Computed values

HfO2 (space group Pca21), polar orthorhombic structure, axes b < c < a, in shear on (110) along [001], other stresses relaxed; RPBE; true shear stress at a shear strain of 1.4%: 1.02 GPa; true shear stress at a shear strain of 2.4%: 1.76 GPa; true shear stress at a shear strain of 3%: 2.10 GPa; true shear stress at a shear strain of 3.5%: 2.41 GPa; true shear stress at a shear strain of 4.4%: 2.59 GPa
Sn (space group I41/amd), white-tin-type structure, in shear on (110) along [001], other stresses relaxed; GGA-PBEsol; true shear stress at a shear strain of 1.4%: 0.34 GPa; true shear stress at a shear strain of 3.5%: 0.82 GPa; true shear stress at a shear strain of 7%: 1.48 GPa
germanium telluride (space group R3m), polar rhombohedral structure, shear along [1̄21̄0] on (0001), other stresses fully relaxed; RPBE (remark: past the peak, where the crystal may have given way); true shear stress at a shear strain of 7.4%: 0.59 GPa
zirconium (space group P6₃/mmc), (101̄0)[1̄21̄0] shear loading, all other σij = 0; r²SCAN; true shear stress at a shear strain of 8.8%: 3.04 GPa; true shear stress at a shear strain of 9.6%: 2.93 GPa; true shear stress at a shear strain of 10.5%: 2.65 GPa; true shear stress at a shear strain of 14%: 1.91 GPa
iron (space group Im3̄m), (112)[111̄] shear loading, all other σij = 0; r²SCAN (remark: functionals differ widely for this metal; past the first instability in PBEsol); true shear stress at a shear strain of 24.5%: 11.6 GPa; true shear stress at a shear strain of 28%: 12.2 GPa; true shear stress at a shear strain of 31.5%: 12.7 GPa; true shear stress at a shear strain of 35%: 12.7 GPa; true shear stress at a shear strain of 38.5%: 12.4 GPa
rhodium (space group Fm3̄m), (001)[110] shear loading, all other σij = 0; r²SCAN; true shear stress at a shear strain of 1.4%: 2.77 GPa; true shear stress at a shear strain of 3.5%: 6.84 GPa; true shear stress at a shear strain of 7%: 13.1 GPa; true shear stress at a shear strain of 10.5%: 18.2 GPa
TiO2 (space group P42/mnm), rutile-type structure, in shear on (110) along [001], other stresses relaxed; r²SCAN; true shear stress at a shear strain of 1.4%: 1.79 GPa
cadmium telluride (space group F4̄3m), (110)[11̄0] shear loading, all other σij = 0; r²SCAN; true shear stress at a shear strain of 21%: 1.47 GPa; true shear stress at a shear strain of 24.5%: 1.63 GPa; true shear stress at a shear strain of 28%: 1.78 GPa; true shear stress at a shear strain of 31.5%: 1.91 GPa; true shear stress at a shear strain of 35%: 2.06 GPa; true shear stress at a shear strain of 38.5%: 2.24 GPa
zirconium carbide (space group Fm3̄m), (110)[11̄0] shear loading, all other σij = 0; r²SCAN; true shear stress at a shear strain of 1.4%: 2.52 GPa; true shear stress at a shear strain of 3.5%: 6.26 GPa; true shear stress at a shear strain of 7%: 12.2 GPa; true shear stress at a shear strain of 10.5%: 17.6 GPa
RuO2 (space group P42/mnm), rutile-type structure, in shear on (110) along [001], other stresses relaxed; RPBE (remark: past the peak, where the crystal may have given way; past the first instability in r2SCAN); true shear stress at a shear strain of 25.8%: 22.3 GPa
nickel trialuminide (space group Pnma), cementite structure with lattice parameters c < a < b, shear on the (010) plane in the [001] direction, remaining stresses relaxed to zero; GGA-PBEsol; true shear stress at a shear strain of 17.5%: 9.14 GPa; true shear stress at a shear strain of 21%: 8.95 GPa
platinum silicide (space group Pnma), MnP-type cell with c > a > b, [100] shear loading on (010), otherwise stress-free; GGA-PBEsol (remark: in r2SCAN the structure is unstable, or nearly so, even before it's strained); true shear stress at a shear strain of 1.4%: 0.83 GPa; true shear stress at a shear strain of 3.5%: 2.00 GPa; true shear stress at a shear strain of 7%: 3.62 GPa; true shear stress at a shear strain of 10.5%: 4.70 GPa; true shear stress at a shear strain of 14%: 5.42 GPa; true shear stress at a shear strain of 17.5%: 5.96 GPa
ruthenium (space group Fm3̄m), (001)[110] shear loading, all other σij = 0; r²SCAN (remark: past the first instability in r2SCAN); true shear stress at a shear strain of 7%: 17.6 GPa; true shear stress at a shear strain of 10.5%: 24.9 GPa; true shear stress at a shear strain of 14%: 30.7 GPa; true shear stress at a shear strain of 17.5%: 34.9 GPa; true shear stress at a shear strain of 21%: 36.8 GPa; true shear stress at a shear strain of 24.5%: 35.8 GPa
aluminum nitride (space group P6₃mc), ordered alloy formed by replacing 1 out of every 4 Al atoms with Y, wurtzite, charge-neutral Al₃YN₄ cell, space group P3m1, Y occupying entire (0001) planes, (101̄0)[1̄21̄0] shear with all other stress components relaxed; GGA-PBEsol (remark: the cell distorts with no load, and only one orientation of that was followed; a plane has slipped, so the cell is no longer wurtzite); true shear stress at a shear strain of 1.4%: 1.45 GPa; true shear stress at a shear strain of 3.5%: 3.59 GPa; true shear stress at a shear strain of 7%: 6.88 GPa; true shear stress at a shear strain of 10.5%: 9.64 GPa; true shear stress at a shear strain of 14%: 11.7 GPa; true shear stress at a shear strain of 17.5%: 12.8 GPa
titanium diboride (space group P6/mmm), AlB₂ structure, sheared on the (0001) plane in the [11̄00] direction, all other stresses zero; RPBE; true shear stress at a shear strain of 1.4%: 3.45 GPa; true shear stress at a shear strain of 3.5%: 8.55 GPa; true shear stress at a shear strain of 7%: 16.7 GPa; true shear stress at a shear strain of 10.5%: 24.1 GPa; true shear stress at a shear strain of 14%: 30.3 GPa; true shear stress at a shear strain of 17.5%: 35.4 GPa
InP (space group F-43m), ordered alloy with Be on 1 of 8 In sites, neutral In7BeP8 cell of symmetry F-43m, in shear on (111) along [11-2], other stresses relaxed; r²SCAN; true shear stress at a shear strain of 1.4%: 0.32 GPa; true shear stress at a shear strain of 3.5%: 0.78 GPa; true shear stress at a shear strain of 7%: 1.50 GPa; true shear stress at a shear strain of 10.5%: 2.16 GPa; true shear stress at a shear strain of 14%: 2.76 GPa; true shear stress at a shear strain of 17.5%: 3.26 GPa
zirconia (space group Pca2₁), polar orthorhombic, shortest axis b and longest a, shear system (001)[010], other five stress components relaxed; r²SCAN; true shear stress at a shear strain of 9.6%: 7.40 GPa
niobium nitride (space group Fm3̄m), sheared along [11̄0] on (110) with all other stress components relaxed to a constant 2 GPa hydrostatic tension, stress and strain in excess of their hydrostatic values; RPBE (remark: in r2SCAN the structure is unstable, or nearly so, even before it's strained); true shear stress at a shear strain of 1.4%: 3.32 GPa; true shear stress at a shear strain of 3.5%: 7.72 GPa; true shear stress at a shear strain of 7%: 14.0 GPa; true shear stress at a shear strain of 10.5%: 18.3 GPa; true shear stress at a shear strain of 14%: 20.2 GPa; true shear stress at a shear strain of 17.5%: 20.6 GPa
titanium disilicide (space group Cmcm), C49 structure, axes a < c < b, shear on (001) along [100], all other stresses relaxed; RPBE; true shear stress at a shear strain of 1.4%: 1.79 GPa; true shear stress at a shear strain of 3.5%: 4.42 GPa; true shear stress at a shear strain of 7%: 8.51 GPa; true shear stress at a shear strain of 10.5%: 12.1 GPa; true shear stress at a shear strain of 14%: 14.7 GPa
TaAl3 (space group I4/mmm), D022 structure, in shear on (110) along [1-11], other stresses relaxed; GGA-PBEsol (remark: past the first instability in r2SCAN); true shear stress at a shear strain of 21%: 13.8 GPa; true shear stress at a shear strain of 22.8%: 13.7 GPa; true shear stress at a shear strain of 24.5%: 12.9 GPa
SnO2 (space group P42/mnm), rutile-type structure, in shear on (001) along [010], other stresses relaxed; r²SCAN; true shear stress at a shear strain of 21%: 18.2 GPa; true shear stress at a shear strain of 24.5%: 20.4 GPa; true shear stress at a shear strain of 28%: 22.6 GPa; true shear stress at a shear strain of 31.5%: 24.6 GPa; true shear stress at a shear strain of 35%: 25.8 GPa; true shear stress at a shear strain of 35.9%: 25.5 GPa
cobalt disilicide (space group Fm3̄m), CaF2-type, under pure shear stress on (110) along [001]; GGA-PBEsol (remark: past the first instability in r2SCAN); true shear stress at a shear strain of 14%: 8.70 GPa; true shear stress at a shear strain of 15.8%: 8.98 GPa; true shear stress at a shear strain of 17.5%: 9.76 GPa; true shear stress at a shear strain of 21%: 12.7 GPa; true shear stress at a shear strain of 24.5%: 15.7 GPa; true shear stress at a shear strain of 28%: 18.3 GPa
RhSi (space group P213), B20 structure, in shear on (001) along [110], other stresses relaxed; GGA-PBEsol; true shear stress at a shear strain of 21%: 16.1 GPa; true shear stress at a shear strain of 24.5%: 15.5 GPa
gallium antimonide (space group F4̄3m), sheared along [112̄] on (111) with all other stress components relaxed to a constant 2 GPa hydrostatic tension, stress and strain in excess of their hydrostatic values; r²SCAN; true shear stress at a shear strain of 42%: 4.22 GPa; true shear stress at a shear strain of 45.5%: 4.16 GPa